MgMnSe₂ (Cm), +1.5% biaxial (001) strain at constant perpendicular cell length by PBE → magnetic moment per atom 1.25 μB/atom
hcp Au (P63/mmc), -0.5% biaxial strain in the (11-20) plane by SevenNet-l3i5 (machine-learned potential) → min. optical phonon freq. at Γ (imag. as negative) 30.05 cm⁻¹